YbAl2Ge2 (space group #164), neutral Al-on-Yb antisite (Al_Yb), supercell of 30 atoms by r2SCAN → average displacement of first-nearest-neighbor atoms away from the defect site -0.100 Å, largest host-atom relaxation distance 0.101 Å
IST (10-10) (space group #164), t_film = 3.7 Å by PBEsol → calculated band gap Eg 0.00 eV
Cu2ZnGeS2Te2 (space group #42), neutral Zn-on-Ge antisite (Zn_Ge), 32-atom simulation cell, with respect to the elemental phases by r2SCAN → ΔEf -0.90 eV
Ir2AuZn3 (space group #123), substitutional Mg impurity at the Zn site (Mg_Zn) (next to 4 Au, 4 Ir and 6 Zn), 1/12 substitution by PBEsol → average DOS within approximately ±0.4 eV of the Fermi level 0.374 states/eV per atom
Pu2Ir3Rh3B4 (space group P6/mmm), Zr substituting for Pu (next to 6 B, 2 Pu and 12 Rh), 1 in 4 by HSE06 → average DOS within approximately ±0.4 eV of the Fermi level 0.295 states/eV per atom, spin polarization near EF 5.13 %, total magnetic moment per cell 15.07 μB, largest local spin magnetic moment μ_spin 4.885 μB
SrCa2Ni9 (space group R-3m) by r2SCAN → average DOS within approximately ±0.4 eV of the Fermi level 0.877 states/eV per atom, spin polarization near EF -49.54 %, largest local spin magnetic moment μ_spin 0.447 μB, enthalpy of mixing ΔH_mix from the R-3m end members CaNi3 and SrNi3 -1.736 meV/atom
RuRhCoAl (space group #156) by PBEsol → average DOS within approximately ±0.4 eV of the Fermi level 0.944 states/eV per atom, spin polarization near EF -15.94 %, largest local spin magnetic moment μ_spin 1.722 μB
Mo4Al3 (space group #139), neutral missing Mo atom (V_Mo) (next to 5 Al and 9 Mo), 35-atom supercell, Al-rich conditions by AM05 (remark: doubtful: it includes the strain energy of another functional's geometry) → ΔEf 2.03 eV
stibnite antimony trisulfide (space group #62), free-standing 2D crystal, 2-layer-thick film by r2SCAN+rVV10 → ionization potential 5.63 eV
SmAgPb (space group P63mc) by PBEsol+SOC → net magnetization 1.89 μ_B/atom
Ta2CrWN2 (space group #99) by r2SCAN → volume 11.7 A^3/atom
Pt2AgGa (space group #123), substitutional Si impurity at the Ga site (Si_Ga), 1/8 substitution by r2SCAN+SOC → average DOS within approximately ±0.4 eV of the Fermi level 0.247 states/eV per atom
RbSO4F (space group P-1), P substituting for O (site 4 of 4), 1 in 16 by PBEsol → total magnetic moment per cell 1 μB, largest local spin magnetic moment μ_spin 0.206 μB
Cu2ZnSiSSe3 (space group Cm) by PBEsol → hole conductivity effective mass (directional harmonic mean) 0.267 m₀, arithmetic mean of the Voigt and Reuss shear moduli 31.82 GPa, polycrystalline Young's modulus (Hill) 84.04 GPa, Hill-averaged Poisson ratio 0.321, longitudinal wave speed cL in a polycrystal 4.854 km s⁻¹
MgLaGa2Al (100) (space group #119), t_film = 4.3 Å by v2-sregTM → calculated band gap Eg 0.00 eV
ordered Cs0.5Rb0.5HCl2 (100) (space group #97), t_film = 3.6 Å by r2SCAN+SOC (remark: doubtful: it includes the strain energy of another functional's geometry) → surface energy γ 0.15 J/m2
silicon monosulfide (space group #36), free-standing 2D crystal, 2-layer-thick film by LDA → electron affinity χ 4.98 eV
MgPbBr4 (space group #10), free-standing 2D crystal, 1-layer slab by r2SCAN+D3(BJ) → hole conductivity effective mass (directional harmonic mean) 0.872 m₀
InAl3BAs5 (space group #160) by HSE12s → calculated widest gap in the density of states around EF 0.302 eV, calculated HOMO-LUMO gap 0.302 eV
TiPt4Se8Te2 (space group #156), neutral missing Te atom (V_Te) (site 1 of 2), supercell of 45 atoms by r2SCAN+D3(BJ) → average DOS within approximately ±0.4 eV of the Fermi level 0.305 states/eV per atom, spin polarization near EF 9.11 %, total magnetic moment per cell 0.300 μB, largest local spin magnetic moment μ_spin 0.113 μB
Pb3SSeTe (space group #156), substitutional Bi impurity at the Se site (Bi_Se) (site 2 of 2), 1/6 substitution by PET-OMat-S (machine-learned potential) → substitution energy E_sub 1.89 eV
InGa6Sb7 (space group #8), neutral missing Sb atom (V_Sb) (site 7 of 7), supercell of 42 atoms by r2SCAN → average displacement of first-nearest-neighbor atoms away from the defect site -0.421 Å, largest host-atom relaxation distance 0.798 Å
HfNb5C4 (space group C2/m), (100) surface, 13.2 Å film by mBEEF → average DOS within approximately ±0.2 eV of the Fermi level 0.543 states/eV per atom
Cs2PbZn2S4 (010) (space group #12), t_film = 8.1 Å by SG4 → ionization potential 4.03 eV